PBEsol with a finer k-mesh on r²SCAN+rVV10 geometries predicts that a shorted capacitor of tetragonal (P4mm) PbTiO3 (001) between VN(001) electrodes (17 cation planes thick, ending in TiO2, rock-salt VN strained to fit the film, abrupt single-domain model) (remark: the same calculation in HSE06 missed its lab check; the electrode is strained by up to 5.3%; sensitive to the k-mesh; carriers spilled into the film in r2SCAN+rVV10, so barriers and fields reflect a pinned band edge, not the interface) has an electron SBH at the interface on the tail side of the polarization vector of 0.32 eV, a Φn (P pointing toward the interface) of -0.39 eV, a hole injection barrier at the electrode from which the polarization points away of 1.32 eV and a Schottky barrier for holes ΦBp (P toward the contact) of 2.02 eV.